{"compound": "Ba4ScWReO12", "space_group": "R3m", "method": "r²SCAN", "NN Re–O separation [Å]": 1.81, "NN W–O separation [Å]": 1.84, "NN Sc–O separation [Å]": 2.07, "NN Ba–O separation [Å]": 2.77}
{"compound": "Cs2Rb2CdAs2", "space_group": "R-3m", "method": "r²SCAN+rVV10 shifted to the HSE06 gap", "calculated energy difference ΔE (absorption onset minus band gap) [eV]": 0.88, "direct-transition absorption onset at α = 10 × 10⁴ cm⁻¹ [eV]": 2.37, "linear absorption coefficient (direct transitions, 589 nm) [per μm]": 2.6, "theoretical maximum power conversion efficiency of a 0.5 μm thick solar cell from direct absorption [%]": 12.4}